1. CaPb2Br6 (space group R-3m): hybrid DFT (HSE06) theoretical energy band gap 3.5 eV
2. Cd3Hg2ZnTe6 (space group P3m1): Stillinger-Weber (force field) C44 15.48 GPa, ν_VRH 0.322, longitudinal wave speed cL in a polycrystal 3.222 km/s, transverse acoustic velocity vT in polycrystalline form 1.651 km/s, Debye characteristic temperature from elastic data 171.9 K